elpasolite Cs₂NaYCl₆ (111) surface, terminated by half a plane of Na, with CsCl₃ beneath by r2SCAN+rVV10 => calculated surface band gap 5.43 eV
Ruddlesden-Popper Sr₂SnO₄ (space group I4/mmm, tetragonal), Sb atom occupying a Sn lattice site, in the growth that favours it most by r2SCAN with HSE06 band edges => defect formation energy at the valence band maximum (q = +1) -2.99 eV, defect formation energy at the valence band maximum (q = -1) 5.26 eV